Computed values

We ran r2SCAN on Hf4Cr [I4/m] (at 6 GPa) and found that its D(E) averaged from about 0.2 eV below to about 0.2 eV above E_F is 1.131 states/eV per atom.

We ran r2SCAN+rVV10 on YCl [R-3m, No. 166] (remark: doubtful: a missing or small moment may come from starting with too little spin, or none) and found that its D(E) averaged from about 0.2 eV below to about 0.2 eV above E_F is 1.843 states/eV per atom and its mean Fermi speed is 0.867 10⁵ m/s.

We ran HSE06 on Y2TiNbGe2 [P-4m2] (on the lattice of Sc2TiNbGe2) and found that its D(E) averaged from about 0.2 eV below to about 0.2 eV above E_F is 0.405 states/eV per atom, its near-E_F spin polarization is 37.07 % and its largest atomic spin magnetic moment is 0.240 μ_B.

When NiAs-type NbS (+2% strain applied along the [1-100] axis) is calculated with PBEsol, the D(E) averaged from about 0.2 eV below to about 0.2 eV above E_F is 0.641 states/eV per atom, the mean Fermi speed is 5.264 10⁵ m/s, the elastic strain energy is 2.663 meV/atom and the uniaxial stress (tension positive) is 3.233 GPa.

We ran rMS-RPBEl on ZrTiFeAl3 [R3m, No. 160] and found that its D(E) averaged from about 0.2 eV below to about 0.2 eV above E_F is 0.791 states/eV per atom, its near-E_F spin polarization is 17.38 % and its largest atomic spin magnetic moment is 2.124 μ_B.

We ran LDA on CaGa3Ge [Cm, No. 8] and found that its D(E) averaged from about 0.2 eV below to about 0.2 eV above E_F is 0.287 states/eV per atom.

When rock-salt BP is calculated with HSE06, the D(E) averaged from about 0.2 eV below to about 0.2 eV above E_F is 0.345 states/eV per atom and the mean Fermi speed is 12.03 10⁵ m/s.

When breithauptite (NiSb) is calculated with PBEsol, the D(E) averaged from about 0.2 eV below to about 0.2 eV above E_F is 0.520 states/eV per atom and the mean Fermi speed is 6.572 10⁵ m/s.

We ran WC on ScZnGa5 [P4/mmm, No. 123] and found that its D(E) averaged from about 0.2 eV below to about 0.2 eV above E_F is 0.337 states/eV per atom.

We ran r2SCAN+D3(BJ)-ATM+SOC on In3Te4 [R-3m, No. 166] (+1.5% strain applied along the [1-100] axis) and found that its D(E) averaged from about 0.2 eV below to about 0.2 eV above E_F is 0.206 states/eV per atom.

We ran HSE06 on BaZn2Al2 [P4/mmm] and found that its D(E) averaged from about 0.2 eV below to about 0.2 eV above E_F is 0.314 states/eV per atom, its Hill-averaged shear modulus G_H is 38.64 GPa, its Young's modulus (Voigt–Reuss–Hill average) is 92.50 GPa, its C11 is 106.7 GPa, its C12 is 9.86 GPa and its C13 is 34.11 GPa.

When TiNb4 [R-3m] is calculated with TM, the D(E) averaged from about 0.2 eV below to about 0.2 eV above E_F is 1.510 states/eV per atom.

We ran MS-PBEl on ScCdGaAl [Pmmm] and found that its D(E) averaged from about 0.2 eV below to about 0.2 eV above E_F is 0.312 states/eV per atom and its mean Fermi speed is 8.021 10⁵ m/s.

When InAl2SbAs2 [Immm] is calculated with HSE06, the D(E) averaged from about 0.2 eV below to about 0.2 eV above E_F is 0.346 states/eV per atom.

When CoMn2Ni [P4/mmm] (on the lattice of CoPt2Ni) is calculated with HISS, the D(E) averaged from about 0.2 eV below to about 0.2 eV above E_F is 0.282 states/eV per atom, the near-E_F spin polarization is -26.14 % and the largest atomic spin magnetic moment is 4.202 μ_B.

We ran PBEsol on SnSiC [Imm2] (on the lattice of GeSiC) and found that its D(E) averaged from about 0.2 eV below to about 0.2 eV above E_F is 0.171 states/eV per atom.